In the lab, Ru on GaAs shows a Schottky barrier for electrons of 0.87 eV (300 K, n-type; average where reported values spread). At the r2SCAN+rVV10 with HSE06 band edges level, P63/mmc Ru(0001) on F-43m GaAs(110), fit 3 (remark: this method failed a lab check: a barrier's change between two metals on one substrate) shows an n-type Schottky barrier of 0.330 eV and a p-type Schottky barrier of 0.976 eV.
At the r2SCAN+rVV10 with HSE06 band edges level, R-3m RbTmO2(0001) on a P42/mnm TiO2(110) substrate (remark: 4f levels left out) shows a valence band discontinuity ΔEv (positive if higher in the film) of 2.18 eV and a conduction band discontinuity ΔEc (positive if higher in the film) of 3.92 eV.
At the r2SCAN+rVV10 level, Fm-3m Pt(110) on P63/mmc InGaO3(11-20), fit 2 (remark: this method failed a lab check: work of separation) shows a W_sep of 1.85 J/m^2.
According to r2SCAN with HSE06 band edges, TaN on CdS(0001) (remark: this method failed a lab check: a barrier's change between two contacts on one III–V crystal; this method failed a lab check: a barrier's change between two nitrides or other such compounds on Si or Ge) has an n-type Schottky barrier of 0.0861 eV and a p-type Schottky barrier of 2.08 eV.